DFT results

Crystal  Symmetry  Case  Functional  Remark  Result
In8IrLa2  P4/mmm  -1% strain applied along the [110] axis  DFT (r2SCAN)  -  mean transverse strain 0.274 %
As4SSc4Zn  R3m  -  DFT (r2SCAN)  -  electron effective mass 3.91 electron masses
CoGeNb  Pnma  +0.75% strain applied along the [001] axis  DFT (r2SCAN)  -  volume 14 Å³ per atom
CoFeMn2Ni2  P3m1  -  DFT (r2SCAN)  -  volume 12 Å³ per atom
Co10Ta5V  Immm  -  hybrid DFT (HSE06)  -  density of states within about 0.4 eV of the Fermi level 0.338 states/eV per atom; spin polarisation near the Fermi level 29.92 %; largest spin moment on one atom 1.403 μB
CH7P7O4  Pc  at 3 gigapascals  r2SCAN+D3(BJ)  doubtful  hole mass (harmonic mean over directions) 1.574 m_e
Ag3Cu5  P2/m  +1.5% biaxial strain in the (001) plane  HLE17  doubtful: the k-mesh, or the interpolation on it, may be too coarse  density of states within about 0.2 eV of the Fermi level 0.263 states/eV per atom
AlAu2Zr  P6_3/mmc  biaxially strained by -1.6% in the (0001) plane  hybrid DFT (HSE06)  -  theoretical band gap 0.0 eV
Al4NiPt2Rh  Cmmm  -  DFT-PBEsol  -  formation energy -0.9 eV per atom
BaLi4Sb2  C2/m  keeping the BaIn4Sb2 lattice  hybrid DFT (HSE06)  -  theoretical band gap 0.2 eV
Zr3Ir2PdAl3  P-62m  -  r2SCAN-L  -  volume 18 Å³ per atom
C12H12Br2Cl2AuN2  P-1  +2.4% strain along the [100] axis, no transverse cell relaxation  r2SCAN+D3(BJ)  -  density of states within about 0.4 eV of the Fermi level 0.091 states/eV per atom
HfMo5  Cmmm  on the lattice of TiMo5  SevenNet-l3i5 (machine-learned potential)  -  bulk modulus 287 GPa
Co2PdSe4  P-1  C2/m order  PBEsol+DMFT  -  theoretical band gap 0.0 eV
Ca2Sb2SeSr2  I4/mmm  keeping the Sr2Ca2Sb2S lattice  BEEF-vdW  -  hole mass (harmonic mean over directions) 0.370 m_e
Co2MnPd  P4/nmm  -  DFT (LDA)  without LO-TO splitting  highest zone-center phonon 284 cm⁻¹